NbAl3 intermetallic (I4/mmm), tungsten at the niobium position (W(Nb)) | r2SCAN | Bader charge on W: -3.12 e | atomic magnetic moment of tungsten: 0 μB | trace of the relaxation volume tensor: -4.7 Å^3 | minimum W-Al distance: 2.70 angstrom
single interstitial W atom in a-GeSe, net charge 0, mean of the cells | r2SCAN (remark: a learned potential made the glass) | Bader charge of W at the start of migration: 0.92 e | net spin moment at the start of migration: 1 μB | shortest interatomic distance to W in the initial state of migration: 2.48 angstrom | host strain energy at the start of the migration path: 2.85 eV
pristine tungsten (110) substrate, surface W atom (bonded to 10 W, and to Si of the adsorbate; level with the adsorbate-free surface's top heavy atom; W-W 2.65 to 3.28 Å, W-adsorbate Si 2.42 Å) beside reacted SiI4 (split into Si (on W) and 4 × I (on W)), surface concentration Γ = 0.88 nm⁻² | r2SCAN on r2SCAN+rVV10 geometries (remark: other products may be lower) | net Bader charge of the tungsten atom in the ground state: -0.05 e | QTAIM charge of W in the presence of the core hole, including the hole's charge: -0.71 e
Mo3Al (Pm-3n), W migration by the vacancy mechanism, on Mo's site, paired with a vacancy of Mo | r2SCAN | Q_Bader(W), lowest-energy state: -0.82 e | W magnetic moment in the lowest-energy configuration: 0 μB | relaxation volume Ω_rel of the lowest-energy state: -3.8 Å^3 | shortest W–Mo interatomic distance in the most stable configuration: 2.48 angstrom | shortest W–Al interatomic distance in the most stable configuration: 2.76 angstrom
an extra W atom in amorphous Zr2Al2O7, charge +2, mean over cells' lowest sites | r2SCAN (remark: a learned potential made the glass) | Bader charge of W: 1.77 e | net spin magnetization: 1 μB
bare CoSi2(111), ending in a Si-Co-Si trilayer, W atom (in Cl2OW; bonded to O and 2 Cl, and to 3 Si and 3 Co of the surface) of reacted WOCl4 (split into Cl2OW (on Co and Si), Cl (on Si) and Cl (on Co and Si)), coverage 0.91 per nm² | r2SCAN on r2SCAN+rVV10 geometries (remark: other products may be lower) | net Bader charge of the tungsten atom in the ground state: 1.22 e | QTAIM charge of W in the presence of the core hole, including the hole's charge: 0.64 e | increase in the adsorbate's Bader electron population with the core hole (an overestimate of the charge transfer): 1.47
amorphous HfO2 surface with OH at an areal density of 6.7 nm⁻², W atom (bonded to 6 Cl, and to O of the surface) of intact adsorbed WCl6, surface concentration Γ = 0.84 nm⁻² | r2SCAN on r2SCAN+rVV10 geometries (remark: one small patch, and a learned potential made the glass; at best metastable, as a reacted form is lower; a bond of the surface opens) | net Bader charge of the tungsten atom in the ground state: 2.58 e
bare Ge(100), with buckled dimers (p(2×2)), W atom (in F4W; bonded to 4 F, and to 3 Ge of the surface) of the adsorbed product of the step WF5* → WF4* + F* (earlier: WF6 dissociates at its bond to F), coverage 0.78 per nm² | r2SCAN on r2SCAN+rVV10 geometries (remark: the product may have lower forms; less sure, as electrons probably drifted into a level that the hole pulls down) | QTAIM charge of W in the presence of the core hole, including the hole's charge: 1.93 e | increase in the adsorbate's Bader electron population with the core hole (an overestimate of the charge transfer): 1.03
excess W atom dissolved in fluorosilicate glass (SiOF) at 7% F, charge state +3, ground-state site in each structural model, averaged over models | r2SCAN (remark: the glass is a bond-switching model) | Bader charge of W: 2.04 e | net spin magnetization: 3 μB
2H-MoS2, tungsten at the molybdenum position paired with a sulfur vacancy (W(Mo)–V(S)), 2H polytype, at the measured lattice, charge 0, atom: W with 5 S at 2.36 to 2.39 Å, part of the defect | r2SCAN | net Bader charge on W in the ground state: 1.18 e
bare monoclinic ZrO2(-111), W atom (in Cl5W; bonded to 5 Cl, and to O of the surface) of reacted WCl6 (split into Cl5W (on O and Zr) and Cl (on Zr)), coverage 0.75 per nm² | r2SCAN on r2SCAN+rVV10 geometries (remark: other products may be lower) | net Bader charge of the tungsten atom in the ground state: 2.60 e
monoclinic HfO2(010) film contacted on both sides by W(110), W atom (bonded to 10 W at 2.65 to 3.15 Å and 1 Hf at 3.15 Å; 3.8 Å from the defect's centre; in the electrode's outer plane) at N on O's site (1.5 Å outside the electrode's outer plane) in a stack | r2SCAN (remark: one small model of the interface; atoms move off their sites) | ground-state net Bader charge on the tungsten atom: -0.30 e